Simulation summary

Crystal; Space group; Theory; Remark; Result
Mg₂Cd₅Zn₂S₉ (103̄) surface; C2, No. 5; r2SCAN+rVV10; -; E_surf 0.64 J/m^2
GaVO₂; R3̄m, No. 166; r2SCAN; -; "density 5.64 g cm⁻³; energy relative to the most stable decomposition products 146 meV/atom; cohesive energy 5.27 eV per atom; density of states at the Fermi level 0.25 per eV per atom"
BiSb₃₁O₄₈; P1, No. 1; r2SCANh; -; ΔE_f -1.38 eV per atom
Sb₄TeSe₅; P2₁/c, No. 14; HSE06; -; "calculated minimum direct band gap 1.42 eV; calculated E_gap with SO coupling 1.19 eV"
Ba₂MgAl₅Si₂; P4̄m2, No. 115; r2SCAN; -; ΔE_f -0.32 eV per atom
SrBiAlTiO₆; R3, No. 146; HSE06; -; "calculated minimum direct band gap 4.72 eV; calculated E_gap with SO coupling 4.27 eV"
Mn₂Ga₃Se₆; C2/m, No. 12; HSE06; -; calculated E_g 1.59 eV
Cu₂MgSnSe₄ (101) surface; I4̄, No. 82; r2SCAN; -; E_surf 0.44 J/m^2
Ba₄Zn₂O (001) surface; P4/mmm, No. 123; r2SCAN; on the BaO side of (001), N next to Ba, H to Ba and O; "r2SCAN activation energy for dissociation of adsorbed NH₃ 0.13 eV; r2SCAN transition-state energy for NH₃ dissociation -0.44 eV"
Ni₃GaSb; P6̄m2, No. 187; r2SCAN+rVV10; -; atomic volume 13.7 A^3/atom
Ti₃SnO (111) surface; Pm3̄m, No. 221; r2SCAN+rVV10; -; E_surf 1.45 J/m^2
In₂SnO₄; Fd3̄m, No. 227; r2SCAN; -; "shear modulus of elasticity 11 GPa; Young's modulus 33 GPa"
Al18AsN17; Fmm2; r2SCAN; -; "shear modulus of elasticity 120 GPa; Young's modulus 299 GPa"
Sr₇Al₂Se₉; P312, No. 149; r2SCAN+rVV10; -; "density 4.12 g cm⁻³; energy relative to the most stable decomposition products 85 meV/atom; cohesive energy 4.49 eV per atom"
Rb₄Bi₂Si₂O₇(CO₃)₂; C2, No. 5; r2SCAN+rVV10; -; atomic volume 15.3 A^3/atom
Pb₂ZnNiO₆; R3, No. 146; r2SCAN+U; -; magnetic moment 0.00 μ_B/atom
Ir₉O; Cmcm, No. 63; r2SCAN; -; "density 20.41 g cm⁻³; energy relative to the most stable decomposition products 208 meV/atom; cohesive energy 6.63 eV per atom; density of states at the Fermi level 0.95 per eV per atom"
Mn₄GaAl₅; C2/m, No. 12; r2SCAN; -; incompressibility 92 GPa
KB₃CN₂; Cmcm, No. 63; r2SCAN; -; ΔE_f -0.92 eV per atom
Sr₇CuPd₈F₄₈; P1̄, No. 2; HSE06; -; "density 3.91 g cm⁻³; energy relative to the most stable decomposition products 0 meV/atom"
WPd₁₂ (110) surface; Im3̄, No. 204; RPBE; -; "RPBE ΔE_ads(*O) 0.59 eV; ΔE_ads(CO) at the RPBE level -1.48 eV; relative adsorption energy E_ad(O) − E_ad(CO) at the RPBE level 2.07 eV"
Pb₂Sc₇N₆; P6₃/mmc, No. 194; r2SCAN+rVV10; -; atomic volume 14.2 A^3/atom
Y₅Th₂Sc₂; Cmcm, No. 63; r2SCAN+rVV10; the magnetic order is undecided; "maximum local magnetic moment 0.19 μB; μ_0M_s 0.06 T; Fermi-level spin polarization magnitude 4 %; energy of the lowest non-ferromagnetic order relative to the ferromagnetic state -1 meV per magnetic atom"
Hf₅Ta₂N₁₀; C2/m, No. 12; r2SCAN; -; magnetic moment 0.00 μ_B/atom